Relaxed structures from a DFT study of Ti on Hf's site in HfZrO4 (P21)

They can include metastable forms and reference structures, such as a clean host or a free molecule. Learned potentials proposed many of the starting structures, and made any amorphous part.

A periodic cell (Hf15O64TiZr16, charge -4), relaxed in r2SCAN with forces of up to 0.34 eV/Å left:
96
Lattice="-0.0046 0 10.5321 10.0993 0 5.2652 -0.0023 10.1551 5.266" pbc="T T T"
O 2.174 0.654 1.754
Zr 1.191 2.481 2.369
Zr 3.834 0.036 2.728
O 2.888 3.218 3.29
O 5.198 1.283 3.775
O 0.213 1.267 3.859
O 0.223 6.348 3.929
O 0.18 3.812 4.089
O 2.838 0.739 4.488
O 7.835 0.75 4.555
O 2.925 5.642 4.668
Hf 3.849 2.555 5.064
Hf 1.167 0.033 5.437
Hf 6.176 0.022 5.442
Hf 1.177 5.052 5.486
O 2.127 8.037 5.917
O 2.18 3.255 5.956
O 7.262 3.277 5.981
O 4.952 1.391 6.331
O 4.89 6.388 6.511
O 9.74 1.351 6.574
O 4.871 3.862 6.696
O 2.2 0.79 7.071
O 7.158 0.648 7.222
O 2.127 5.75 7.25
O 7.231 5.806 7.213
Zr 6.191 2.497 7.727
Zr 1.148 7.624 7.737
Zr 6.247 7.658 7.737
Zr 1.265 2.482 7.797
Zr 8.952 0.014 8.005
Zr 8.948 5.093 8.087
Zr 3.887 5.167 8.075
O 7.929 3.251 8.596
O 2.899 3.424 8.589
O 2.899 8.324 8.574
O 7.95 8.314 8.63
O 0.009 1.332 9.001
O 5.16 1.259 9.148
O 0.192 6.359 9.16
O 5.268 6.394 9.167
O 5.266 3.848 9.33
O 0.198 8.901 9.326
O 5.247 8.916 9.304
O 0.179 3.822 9.384
O 2.609 1.146 9.625
O 7.89 0.756 9.805
O 7.923 5.811 9.852
O 2.867 5.88 9.878
Hf 3.856 2.608 10.309
Hf 8.929 2.541 10.351
Hf 8.956 7.646 10.409
Hf 3.89 7.683 10.387
Hf 6.188 0.047 10.661
Hf 1.166 5.112 10.727
Hf 6.238 5.106 10.723
O 2.202 3.333 11.22
O 7.252 3.29 11.225
O 7.24 8.348 11.232
O 2.205 8.395 11.243
O 4.819 1.321 11.683
O 9.887 1.272 11.684
O 4.873 6.384 11.733
O 9.871 6.317 11.777
O 9.9 8.844 11.945
O 4.845 8.937 11.9
O 9.934 3.785 11.987
O 4.868 3.872 11.955
O 7.187 0.742 12.428
O 2.093 5.711 12.483
O 7.209 5.778 12.476
Zr 6.199 2.583 13.001
Zr 6.202 7.668 12.995
Zr 1.231 7.673 13.082
Zr 8.893 0.014 13.307
Zr 8.92 5.069 13.361
Zr 3.835 5.176 13.365
O 3.234 7.698 13.646
Zr 3.584 9.892 13.591
O 7.885 3.287 13.886
O 7.964 8.275 13.87
O 5.34 6.313 14.459
O 5.231 3.811 14.614
O 0.162 8.879 14.613
O 5.363 8.861 14.565
O 7.943 5.801 15.153
Hf 8.935 2.492 15.632
Hf 3.906 7.614 15.595
Hf 8.93 7.643 15.636
Ti 1.637 9.785 15.65
Hf 6.237 5.067 15.994
O 7.273 8.393 16.517
O 9.902 6.402 17.039
O 9.942 3.852 17.218
O 4.896 8.919 17.19
O 9.921 8.928 17.184

A periodic cell (Hf15O64TiZr16, charge -4, atomic moments summing to 1.7 μB), relaxed in r2SCAN with forces of up to 0.26 eV/Å left:
96
Lattice="-0.0046 0 10.5321 10.0993 0 5.2652 -0.0023 10.1551 5.266" pbc="T T T"
Zr 1.156 2.637 2.396
O 2.841 3.333 3.383
O 0.235 1.347 3.856
O 5.206 1.276 3.857
O 0.193 6.384 3.885
O 0.163 3.876 4.072
O 2.824 0.725 4.51
O 7.862 0.762 4.552
O 2.89 5.755 4.576
Hf 3.859 2.525 5.053
Hf 1.151 0.038 5.399
Hf 6.196 0.013 5.411
Hf 1.194 5.106 5.463
O 2.178 3.245 5.945
O 2.174 8.026 5.868
Ti 1.382 9.99 5.944
O 7.24 3.279 5.958
O 4.818 1.263 6.453
O 9.89 1.363 6.484
O 4.851 6.318 6.471
O 4.858 3.784 6.696
O 2.123 0.7 7.166
O 7.2 0.719 7.156
O 2.135 5.651 7.24
O 7.189 5.787 7.196
Zr 6.218 2.51 7.748
Zr 1.159 2.566 7.729
Zr 6.193 7.635 7.738
Zr 1.202 7.716 7.683
Zr 9.028 0.036 7.992
Zr 3.652 10.037 7.963
Zr 3.823 0.006 8.086
Zr 3.849 5.029 8.125
Zr 8.9 5.137 8.092
O 2.878 3.168 8.639
O 7.921 3.278 8.596
O 2.989 8.141 8.606
O 7.925 8.309 8.596
O 0.032 1.425 8.991
O 5.222 1.242 9.101
O 5.25 6.314 9.14
O 0.157 6.417 9.159
O 0.186 3.893 9.335
O 5.25 8.878 9.305
O 5.197 3.765 9.393
O 0.147 8.93 9.352
O 2.855 0.618 9.81
O 7.916 0.776 9.789
O 7.887 5.805 9.845
O 2.854 5.82 9.86
Hf 8.931 2.566 10.343
Hf 8.963 7.673 10.34
Hf 3.888 7.612 10.371
Hf 3.688 2.357 10.484
Hf 6.259 0.004 10.66
Hf 6.204 5.026 10.705
Hf 1.134 5.198 10.705
O 7.263 3.275 11.231
O 2.181 3.513 11.208
O 7.215 8.344 11.199
O 2.183 8.374 11.203
O 4.991 1.251 11.668
O 9.901 1.298 11.672
O 4.85 6.323 11.724
O 9.891 6.354 11.739
O 9.897 3.829 11.934
O 4.855 8.883 11.913
O 9.793 8.858 11.858
O 4.875 3.775 12.011
O 2.518 1.302 12.208
O 7.254 0.692 12.435
O 7.201 5.786 12.457
O 2.127 5.864 12.482
Zr 6.223 2.492 13.018
Zr 6.243 7.635 12.972
Zr 1.155 7.715 13.036
Zr 8.956 0.027 13.349
Zr 3.835 5.081 13.316
Zr 8.921 5.124 13.335
O 2.945 8.265 13.822
O 7.902 3.31 13.875
O 7.929 8.325 13.863
O 5.243 6.332 14.377
O 5.217 3.808 14.629
O 0.19 8.929 14.554
O 5.277 8.88 14.56
O 7.883 5.837 15.114
Hf 8.946 2.547 15.606
Hf 3.901 7.583 15.596
Hf 8.908 7.657 15.616
Hf 6.218 5.054 15.975
O 7.232 8.349 16.498
O 9.858 6.432 17.047
O 4.848 8.855 17.143
O 9.874 3.905 17.175
O 9.898 8.937 17.17

A periodic cell (Hf15O64TiZr16, charge -3, atomic moments summing to 0.9 μB), relaxed in r2SCAN with forces of up to 0.17 eV/Å left:
96
Lattice="-0.0046 0 10.5321 10.0993 0 5.2652 -0.0023 10.1551 5.266" pbc="T T T"
Zr 1.172 2.645 2.406
O 2.849 3.329 3.381
O 0.225 1.325 3.833
O 5.194 1.264 3.841
O 0.184 6.38 3.882
O 0.168 3.863 4.074
O 2.815 0.735 4.499
O 7.87 0.756 4.563
O 2.872 5.786 4.576
Hf 3.862 2.529 5.063
Hf 1.155 0.028 5.405
Hf 6.2 0.003 5.413
Hf 1.19 5.101 5.464
O 2.185 8.146 5.902
O 2.189 3.264 5.954
O 7.242 3.267 5.967
O 4.832 1.263 6.443
O 9.96 1.303 6.498
O 4.852 6.327 6.468
O 4.861 3.79 6.7
O 2.138 0.708 7.158
O 7.21 0.711 7.169
O 2.147 5.705 7.224
O 7.188 5.785 7.198
Zr 1.162 2.56 7.733
Zr 6.198 7.633 7.739
Zr 1.183 7.719 7.697
Zr 6.211 2.52 7.755
Zr 8.994 0.036 8.002
Zr 3.684 10.071 7.976
Zr 3.844 5.037 8.115
Zr 8.894 5.128 8.092
O 2.877 3.18 8.639
O 7.92 3.269 8.604
O 2.964 8.2 8.612
O 7.935 8.31 8.597
O 0.051 1.406 9.01
O 5.208 1.236 9.094
O 5.239 6.316 9.135
O 0.156 6.412 9.152
O 0.183 3.881 9.343
O 0.142 8.928 9.34
O 5.251 8.877 9.306
O 5.201 3.762 9.393
O 2.828 0.632 9.799
O 7.912 0.771 9.79
O 2.843 5.832 9.85
O 7.884 5.803 9.845
Hf 8.93 2.564 10.347
Hf 8.959 7.669 10.343
Hf 3.883 7.613 10.366
Hf 3.703 2.375 10.477
Hf 6.203 5.029 10.707
Hf 1.134 5.187 10.7
O 7.268 3.276 11.241
O 2.182 3.498 11.209
O 7.213 8.342 11.201
O 2.184 8.376 11.208
O 4.988 1.255 11.667
O 9.906 1.291 11.671
O 4.847 6.325 11.724
O 9.895 6.354 11.738
O 9.904 3.823 11.94
O 4.854 8.883 11.914
O 9.796 8.858 11.859
O 4.874 3.777 12.01
O 2.508 1.258 12.191
O 7.254 0.691 12.439
O 2.126 5.849 12.48
O 7.2 5.783 12.462
Zr 6.229 2.498 13.016
Zr 6.239 7.63 12.975
Zr 1.157 7.697 13.033
Zr 8.957 0.02 13.349
Zr 3.842 5.088 13.32
Zr 8.919 5.114 13.338
Zr 3.828 10.151 13.335
O 2.94 8.27 13.826
O 7.912 3.291 13.894
O 7.924 8.334 13.867
O 5.24 6.33 14.382
O 5.22 3.803 14.632
O 0.211 8.929 14.565
O 5.268 8.874 14.57
O 7.883 5.834 15.114
Hf 8.944 2.529 15.617
Hf 3.894 7.589 15.603
Hf 8.903 7.646 15.62
Hf 6.254 10.153 15.93
Hf 6.218 5.054 15.978
Ti 1.343 10.031 16.308
O 7.229 8.347 16.502
O 9.859 6.414 17.039
O 9.871 3.871 17.183
O 4.841 8.868 17.156
O 9.899 8.926 17.174

A periodic cell (Hf31O128TiZr32, charge -4, atomic moments summing to 1.7 μB), relaxed in r2SCAN:
192
Lattice="10.1016 -10.1551 -0.0009 -10.1016 -10.1551 0.0009 -10.097 0 -10.5312" pbc="T T T"
Hf -13.949 -15.248 -10.353
Hf -8.941 -15.134 -10.364
Hf -13.957 -10.157 -10.384
Hf -8.907 -10.128 -10.363
Hf -3.835 -10.164 -10.349
Hf -13.978 -5.114 -10.35
Hf -8.894 -5.049 -10.33
O -2.865 -11.979 -9.857
Ti -18.8 -10.339 -9.867
O -7.898 -6.921 -9.855
O -7.941 -2.185 -9.938
O -7.885 -16.788 -9.837
O -12.935 -11.957 -9.818
O -7.883 -11.926 -9.835
O -12.921 -6.872 -9.824
O -2.822 -6.877 -9.838
O -15.198 -8.888 -9.382
O -5.242 -13.968 -9.345
O -10.306 -13.89 -9.308
O -10.27 -8.862 -9.339
O -5.227 -8.891 -9.337
O -0.188 -8.798 -9.281
O -10.304 -3.818 -9.32
O -5.225 -3.831 -9.321
O -15.335 -11.454 -9.181
O -0.29 -11.46 -9.186
O -10.289 -16.411 -9.141
O -10.264 -11.383 -9.135
O -5.224 -11.425 -9.119
O -5.208 -6.363 -9.115
O -10.265 -6.34 -9.128
O -5.213 -16.514 -9.049
O -7.572 -19.02 -8.836
O -12.988 -14.523 -8.594
O -2.888 -14.534 -8.593
O -7.934 -14.43 -8.595
O -12.941 -9.466 -8.618
O -7.926 -9.449 -8.604
O -2.862 -9.45 -8.616
O -7.949 -4.516 -8.558
Zr -8.926 -17.68 -8.113
Zr -13.983 -12.668 -8.055
Zr -3.824 -12.685 -8.073
Zr -8.904 -12.639 -8.052
Zr -8.892 -7.588 -8.072
Zr -3.814 -7.629 -8.074
Zr -8.887 -2.473 -8.105
Zr -13.977 -7.648 -8.048
Zr -16.547 -10.292 -7.823
Zr -1.041 -10.132 -7.769
Zr -11.277 -15.182 -7.712
Zr -6.234 -15.209 -7.732
Zr -11.268 -10.135 -7.734
Zr -6.204 -10.132 -7.733
Zr -6.214 -5.075 -7.713
Zr -11.256 -5.046 -7.737
O -12.239 -11.994 -7.192
O -2.147 -11.998 -7.186
O -7.194 -11.948 -7.176
O -12.241 -6.907 -7.197
O -7.165 -6.949 -7.2
O -2.144 -6.878 -7.184
O -7.093 -2.058 -7.192
O -7.254 -16.938 -7.114
O -9.906 -13.921 -6.656
O -4.864 -13.944 -6.668
O -9.902 -8.869 -6.693
O -4.846 -8.878 -6.672
O -14.963 -8.861 -6.65
O 0.253 -8.819 -6.632
O -9.906 -3.796 -6.632
O -4.819 -3.821 -6.643
O -14.931 -11.429 -6.473
O -9.894 -11.4 -6.468
O -4.831 -11.403 -6.467
O -9.882 -6.335 -6.47
O -4.853 -16.481 -6.443
O -9.927 -16.44 -6.442
O 0.171 -11.406 -6.417
O -4.833 -6.352 -6.442
O -2.196 -14.494 -5.962
O -12.297 -9.408 -5.974
O -7.227 -9.407 -5.965
O -2.17 -9.382 -5.972
O 2.838 -9.431 -6.008
O -7.249 -14.436 -5.942
O -7.193 -4.41 -5.911
O -2.183 -4.328 -5.938
Hf -6.216 -17.781 -5.48
Hf -11.266 -7.601 -5.452
Hf -11.265 -12.672 -5.422
Hf -6.209 -12.66 -5.426
Hf -1.163 -12.689 -5.441
Hf -6.207 -7.609 -5.425
Hf -1.162 -7.596 -5.435
Hf -6.182 -2.561 -5.422
Hf -8.907 -15.209 -5.079
Hf -3.873 -15.226 -5.096
Hf -13.999 -10.134 -5.123
Hf -8.912 -10.134 -5.104
Hf -3.842 -10.13 -5.106
Hf 1.173 -10.133 -5.108
Hf -8.917 -5.06 -5.095
Hf -3.86 -5.082 -5.076
O -2.834 -17.021 -4.572
O 2.22 -11.958 -4.584
O -7.893 -11.931 -4.559
O -2.83 -11.931 -4.56
O -7.889 -6.872 -4.578
O 2.213 -6.871 -4.552
O -2.849 -1.797 -4.569
O -2.84 -6.874 -4.548
O -5.237 -13.95 -4.068
O -10.28 -8.872 -4.128
O -5.226 -8.874 -4.073
O -0.192 -8.864 -4.053
O 4.842 -8.881 -4.066
O -0.184 -13.941 -4.05
O -5.226 -3.818 -4.038
O -0.181 -3.78 -4.045
O -5.208 -16.504 -3.858
O -0.184 -16.48 -3.871
O -10.286 -11.399 -3.893
O -5.213 -11.411 -3.883
O 4.883 -11.416 -3.861
O -0.159 -11.409 -3.844
O -5.223 -6.345 -3.831
O -0.171 -6.328 -3.846
O -2.885 -19.589 -3.361
O -2.88 -14.503 -3.35
O -7.95 -9.44 -3.356
O 2.163 -9.447 -3.35
O -7.945 -14.538 -3.315
O 2.162 -14.532 -3.324
O -2.877 -9.441 -3.337
O -2.874 -4.364 -3.333
Zr -3.84 -17.767 -2.796
Zr -3.869 -12.662 -2.805
Zr 1.209 -12.671 -2.805
Zr -8.927 -12.631 -2.758
Zr -8.927 -7.596 -2.798
Zr -3.889 -7.613 -2.752
Zr 1.199 -7.59 -2.799
Zr -3.856 -2.527 -2.789
Zr -6.226 -15.236 -2.476
Zr -1.178 -15.204 -2.46
Zr -11.242 -10.133 -2.456
Zr -1.164 -10.126 -2.47
Zr 3.883 -10.13 -2.474
Zr -6.259 -10.15 -2.436
Zr -6.235 -5.109 -2.411
Zr -1.171 -5.054 -2.438
O -7.137 -12.065 -1.974
O -2.177 -17.003 -1.918
O -2.148 -11.965 -1.924
O 2.906 -11.959 -1.93
O -7.223 -6.942 -1.888
O -2.152 -6.904 -1.917
O 2.927 -6.947 -1.94
O -2.166 -1.824 -1.919
O -10.055 -8.744 -1.543
O -4.835 -13.979 -1.413
O 0.169 -13.906 -1.405
O -4.86 -8.904 -1.419
O 0.202 -8.866 -1.403
O 5.245 -8.882 -1.407
O -4.863 -3.813 -1.399
O 0.208 -3.798 -1.382
O -9.893 -11.398 -1.257
O -4.84 -16.506 -1.19
O 0.201 -16.427 -1.195
O -4.812 -11.43 -1.231
O 0.211 -11.392 -1.196
O 5.251 -11.415 -1.203
O 0.215 -6.328 -1.188
O -4.892 -6.37 -1.145
O -2.191 -14.462 -0.687
O 2.829 -14.414 -0.721
O -7.229 -9.515 -0.724
O -2.175 -9.402 -0.702
O 2.871 -9.415 -0.702
O 7.89 -9.399 -0.707
O 2.921 -4.455 -0.695
O -2.2 -4.353 -0.695
Hf -1.113 -17.786 -0.177
Hf -6.193 -12.738 -0.198
Hf -1.172 -12.656 -0.172
Hf 3.896 -12.679 -0.168
Hf -1.159 -7.593 -0.16
Hf 3.899 -7.613 -0.17
Hf -1.113 -2.49 -0.185
Hf -6.396 -7.786 -0.043

A periodic cell (Hf31O128TiZr32, charge -3, atomic moments summing to 0.9 μB), relaxed in r2SCAN:
192
Lattice="10.1016 -10.1551 -0.0009 -10.1016 -10.1551 0.0009 -10.097 0 -10.5312" pbc="T T T"
Hf -13.955 -15.243 -10.357
Hf -8.945 -15.136 -10.37
Hf -13.957 -10.155 -10.389
Hf -3.848 -10.161 -10.357
Hf -8.913 -10.129 -10.37
Hf -13.979 -5.107 -10.358
Hf -8.906 -5.053 -10.337
Ti -18.848 -10.281 -10.038
O -2.872 -11.972 -9.86
O -7.918 -2.032 -9.9
O -7.889 -16.798 -9.841
O -12.941 -11.954 -9.823
O -7.888 -11.925 -9.839
O -12.923 -6.866 -9.827
O -7.894 -6.899 -9.849
O -2.829 -6.881 -9.836
O -5.246 -13.965 -9.351
O -15.206 -8.884 -9.387
O -10.311 -13.9 -9.315
O -10.274 -8.86 -9.346
O -5.228 -8.884 -9.341
O -0.134 -8.85 -9.278
O -10.3 -3.809 -9.327
O -5.227 -3.817 -9.33
O -0.288 -11.455 -9.194
O -15.345 -11.435 -9.173
O -5.218 -16.511 -9.06
O -10.295 -16.437 -9.14
O -10.269 -11.386 -9.139
O -5.231 -11.42 -9.126
O -5.214 -6.352 -9.119
O -10.266 -6.336 -9.128
O -7.581 -19.055 -8.853
O -12.992 -14.523 -8.598
O -2.89 -14.527 -8.6
O -7.938 -14.436 -8.6
O -12.944 -9.46 -8.622
O -7.929 -9.442 -8.613
O -2.864 -9.449 -8.612
O -7.939 -4.448 -8.585
Zr -8.912 -17.673 -8.11
Zr -13.983 -12.665 -8.061
Zr -3.836 -12.682 -8.078
Zr -8.909 -12.643 -8.057
Zr -13.973 -7.64 -8.053
Zr -8.899 -7.591 -8.073
Zr -3.834 -7.614 -8.073
Zr -8.905 -2.455 -8.096
Zr -16.513 -10.247 -7.808
Zr -1.084 -10.125 -7.766
Zr -11.282 -15.185 -7.718
Zr -6.234 -15.203 -7.737
Zr -11.273 -10.135 -7.738
Zr -6.212 -10.13 -7.737
Zr -6.226 -5.065 -7.723
Zr -11.262 -5.044 -7.739
O -12.244 -11.991 -7.195
O -2.154 -11.986 -7.192
O -7.201 -11.947 -7.181
O -12.245 -6.9 -7.198
O -7.179 -6.928 -7.202
O -2.15 -6.882 -7.187
O -7.113 -1.994 -7.191
O -7.247 -16.944 -7.125
O -9.912 -13.925 -6.661
O -4.867 -13.944 -6.674
O -14.993 -8.87 -6.674
O -9.909 -8.868 -6.695
O -4.851 -8.876 -6.678
O 0.239 -8.835 -6.661
O -4.832 -3.813 -6.655
O -9.91 -3.788 -6.644
O -14.932 -11.424 -6.476
O -9.898 -11.401 -6.469
O -4.839 -11.402 -6.471
O -9.886 -6.331 -6.47
O -4.852 -16.484 -6.446
O -9.926 -16.447 -6.448
O 0.168 -11.401 -6.438
O -4.838 -6.346 -6.448
O -2.199 -14.486 -5.968
O -12.308 -9.398 -5.98
O -7.237 -9.397 -5.976
O -2.177 -9.386 -5.978
O 2.827 -9.422 -6.017
O -7.255 -14.436 -5.95
O -7.208 -4.386 -5.928
O -2.189 -4.327 -5.947
Hf -6.218 -17.77 -5.473
Hf -11.269 -7.597 -5.453
Hf -11.268 -12.672 -5.428
Hf -6.214 -12.662 -5.433
Hf -1.169 -12.689 -5.443
Hf -6.214 -7.604 -5.433
Hf -1.167 -7.592 -5.439
Hf -6.19 -2.551 -5.428
Hf -8.913 -15.209 -5.084
Hf -3.876 -15.222 -5.098
Hf -13.994 -10.135 -5.121
Hf -8.917 -10.133 -5.108
Hf -3.852 -10.132 -5.108
Hf 1.168 -10.133 -5.108
Hf -8.92 -5.056 -5.099
Hf -3.866 -5.078 -5.082
O -2.835 -17.015 -4.568
O -7.893 -11.927 -4.563
O -2.834 -11.931 -4.564
O 2.212 -11.95 -4.587
O -7.888 -6.861 -4.579
O -2.842 -6.87 -4.557
O 2.209 -6.867 -4.558
O -2.852 -1.793 -4.574
O -5.242 -13.948 -4.072
O -0.188 -13.939 -4.057
O -10.284 -8.869 -4.123
O -5.231 -8.87 -4.082
O -0.195 -8.863 -4.067
O 4.844 -8.878 -4.077
O -5.23 -3.812 -4.05
O -0.187 -3.781 -4.054
O -5.214 -16.498 -3.859
O -0.185 -16.478 -3.87
O -10.287 -11.4 -3.891
O -5.215 -11.41 -3.885
O -0.165 -11.405 -3.855
O 4.879 -11.413 -3.866
O -0.175 -6.327 -3.851
O -5.224 -6.342 -3.837
O -2.886 -19.586 -3.358
O -7.948 -9.433 -3.364
O 2.163 -9.439 -3.36
O -7.947 -14.534 -3.324
O -2.885 -14.505 -3.349
O 2.16 -14.524 -3.331
O -2.882 -9.437 -3.346
O -2.876 -4.359 -3.341
Zr -3.844 -17.763 -2.799
Zr -3.87 -12.666 -2.807
Zr 1.202 -12.669 -2.81
Zr -8.928 -12.637 -2.77
Zr -8.928 -7.593 -2.8
Zr -3.889 -7.609 -2.761
Zr 1.193 -7.587 -2.805
Zr -3.858 -2.526 -2.796
Zr -6.232 -15.23 -2.476
Zr -1.182 -15.206 -2.462
Zr -6.259 -10.152 -2.46
Zr -11.245 -10.13 -2.46
Zr -1.171 -10.125 -2.476
Zr 3.878 -10.129 -2.478
Zr -6.237 -5.101 -2.423
Zr -1.178 -5.053 -2.445
O -7.149 -12.05 -1.97
O -2.174 -17.016 -1.908
O -2.155 -11.959 -1.926
O 2.898 -11.952 -1.933
O -7.224 -6.932 -1.895
O -2.158 -6.9 -1.921
O 2.914 -6.932 -1.936
O -2.162 -1.82 -1.925
O -10.033 -8.759 -1.518
O -4.844 -13.976 -1.417
O 0.165 -13.909 -1.411
O -4.877 -8.905 -1.431
O 0.196 -8.865 -1.414
O 5.24 -8.88 -1.413
O -4.869 -3.81 -1.406
O 0.198 -3.794 -1.389
O -4.848 -16.503 -1.191
O 0.195 -16.433 -1.192
O -9.877 -11.389 -1.248
O -4.824 -11.432 -1.226
O 0.204 -11.392 -1.203
O 5.248 -11.413 -1.209
O -4.892 -6.367 -1.15
O 0.208 -6.327 -1.194
O -2.198 -14.461 -0.692
O 2.823 -14.412 -0.727
O -7.255 -9.498 -0.738
O -2.184 -9.394 -0.712
O 2.862 -9.407 -0.709
O 7.896 -9.402 -0.698
O 2.896 -4.411 -0.699
O -2.205 -4.348 -0.702
Hf -1.122 -17.792 -0.171
Hf -6.202 -12.727 -0.198
Hf -1.176 -12.657 -0.177
Hf 3.888 -12.677 -0.175
Hf -1.163 -7.592 -0.169
Hf 3.892 -7.61 -0.172
Hf -1.124 -2.488 -0.188
Hf -6.38 -7.761 -0.057

A periodic cell (Hf15O64TiZr16, charge -3, atomic moments summing to 0.9 μB), relaxed in r2SCAN with forces of up to 0.20 eV/Å left:
96
Lattice="-0.0046 0 10.5321 10.0993 0 5.2652 -0.0023 10.1551 5.266" pbc="T T T"
O 2.171 0.715 1.839
Zr 1.165 2.515 2.396
Zr 3.846 0.038 2.747
O 2.88 3.234 3.317
O 5.2 1.295 3.804
O 0.201 1.274 3.864
O 0.192 6.351 3.882
O 0.174 3.814 4.088
O 2.847 0.733 4.538
O 7.826 0.749 4.556
O 2.88 5.703 4.618
Hf 3.86 2.561 5.077
Hf 1.16 0.015 5.41
Hf 6.169 0.03 5.45
Hf 1.175 5.044 5.48
O 2.133 8.103 5.95
O 2.18 3.215 5.979
O 7.239 3.295 5.977
O 4.9 1.375 6.391
O 4.87 6.408 6.479
O 9.762 1.359 6.563
O 4.857 3.873 6.674
O 2.123 0.61 7.169
O 7.153 0.681 7.219
O 2.125 5.757 7.225
O 7.204 5.805 7.201
Zr 6.198 2.539 7.713
Zr 1.148 7.629 7.723
Zr 6.249 7.658 7.736
Zr 1.267 2.45 7.839
Zr 8.945 0.032 7.996
Zr 8.911 5.087 8.085
Zr 3.88 5.179 8.058
O 7.929 3.249 8.601
O 2.908 3.426 8.583
O 2.898 8.333 8.568
O 7.969 8.326 8.611
O 0.172 6.352 9.136
O 5.167 1.276 9.164
O 5.254 6.404 9.155
O 5.265 3.856 9.322
O 0.187 8.905 9.294
O 5.246 8.926 9.31
O 0.186 3.816 9.376
O 2.549 1.202 9.612
O 7.889 0.752 9.809
O 7.907 5.838 9.84
O 2.859 5.872 9.854
Hf 3.852 2.638 10.329
Hf 8.93 2.536 10.366
Hf 3.875 7.68 10.373
Hf 8.994 7.682 10.364
Hf 6.189 0.04 10.676
Hf 1.161 5.111 10.702
Hf 6.235 5.121 10.713
O 7.255 3.303 11.225
O 2.212 3.369 11.246
O 2.144 8.332 11.178
O 7.251 8.364 11.213
O 4.811 1.324 11.695
O 9.901 1.267 11.692
O 9.87 6.331 11.741
O 4.846 6.39 11.732
O 4.869 3.864 11.941
O 4.823 8.938 11.914
O 9.921 8.883 11.899
O 9.937 3.782 11.992
O 7.182 0.744 12.426
O 2.103 5.758 12.467
O 7.195 5.783 12.467
Zr 6.208 2.582 12.996
Zr 1.136 7.627 12.967
Zr 6.212 7.669 12.967
Zr 8.902 0.024 13.308
Zr 8.914 5.066 13.334
Zr 3.824 5.127 13.352
Zr 3.698 10.045 13.613
O 2.981 8.015 13.733
O 7.965 8.296 13.84
O 7.886 3.29 13.885
O 10.083 1.345 14.287
O 5.247 6.349 14.404
O 0.258 8.905 14.521
O 5.359 8.864 14.543
O 5.229 3.827 14.6
O 7.9 5.821 15.118
Hf 8.921 2.505 15.633
Hf 8.904 7.643 15.598
Hf 3.875 7.672 15.591
Ti 1.564 9.921 15.87
Hf 6.208 5.097 15.969
O 7.252 8.38 16.496
O 9.876 6.381 17.003
O 9.877 8.907 17.143
O 9.927 3.859 17.212
O 4.9 8.923 17.202

A periodic cell (Hf15O64TiZr16, charge -3, net moment 1 μB), relaxed in HSE06 with forces of up to 0.11 eV/Å left:
96
Lattice="-0.0046 0 10.5321 10.0993 0 5.2652 -0.0023 10.1551 5.266" pbc="T T T"
Zr 1.174 2.63 2.405
O 2.832 3.337 3.378
O 0.221 1.326 3.822
O 5.193 1.27 3.831
O 0.181 6.38 3.87
O 0.163 3.861 4.065
O 2.825 0.727 4.492
O 7.881 0.75 4.556
O 2.886 5.78 4.569
Hf 3.862 2.526 5.062
Hf 1.156 0.026 5.404
Hf 6.201 0.002 5.41
Hf 1.196 5.103 5.464
O 2.169 8.136 5.902
O 2.18 3.258 5.958
O 7.233 3.262 5.975
O 4.841 1.263 6.452
O 9.962 1.305 6.508
O 4.861 6.328 6.476
O 4.865 3.792 6.712
O 2.153 0.718 7.159
O 7.227 0.722 7.17
O 2.167 5.71 7.228
O 7.205 5.799 7.2
Zr 1.163 2.557 7.729
Zr 6.198 7.63 7.74
Zr 1.188 7.718 7.692
Zr 6.211 2.519 7.755
Zr 8.995 0.038 8.004
Zr 3.68 10.067 7.984
Zr 3.848 5.031 8.118
Zr 8.894 5.122 8.093
O 2.857 3.193 8.64
O 7.903 3.281 8.603
O 2.956 8.204 8.611
O 7.915 8.324 8.601
O 0.046 1.405 8.994
O 5.207 1.239 9.085
O 5.235 6.32 9.124
O 0.153 6.414 9.139
O 0.175 3.879 9.335
O 0.136 8.929 9.328
O 5.242 8.875 9.301
O 5.191 3.759 9.389
O 2.837 0.632 9.79
O 7.923 0.766 9.782
O 2.854 5.825 9.844
O 7.895 5.799 9.837
Hf 8.926 2.562 10.345
Hf 8.956 7.665 10.346
Hf 3.881 7.609 10.371
Hf 3.699 2.372 10.483
Hf 6.208 5.026 10.704
Hf 1.136 5.187 10.701
O 7.26 3.273 11.248
O 2.17 3.493 11.223
O 7.203 8.339 11.211
O 2.173 8.372 11.213
O 4.998 1.254 11.673
O 9.918 1.292 11.677
O 4.857 6.322 11.735
O 9.905 6.352 11.746
O 4.858 8.884 11.928
O 9.797 8.86 11.874
O 4.88 3.778 12.023
O 9.909 3.825 11.951
O 2.518 1.247 12.194
O 7.269 0.707 12.438
O 7.218 5.798 12.462
O 2.146 5.859 12.481
Zr 6.231 2.493 13.015
Zr 6.24 7.625 12.978
Zr 1.155 7.687 13.028
Zr 8.952 0.016 13.344
Zr 3.842 5.081 13.323
Zr 8.92 5.112 13.338
Zr 3.83 10.151 13.34
O 2.92 8.285 13.825
O 7.897 3.303 13.892
O 7.908 8.351 13.864
O 5.235 6.332 14.37
O 0.197 8.924 14.548
O 5.214 3.803 14.625
O 5.257 8.874 14.563
O 7.894 5.831 15.105
Hf 8.941 2.527 15.618
Hf 3.889 7.587 15.603
Hf 8.898 7.647 15.618
Hf 6.259 10.151 15.928
Hf 6.224 5.053 15.979
Ti 1.332 10.03 16.292
O 7.216 8.342 16.51
O 9.864 6.413 17.045
O 9.88 3.87 17.199
O 4.836 8.872 17.17
O 9.903 8.928 17.183
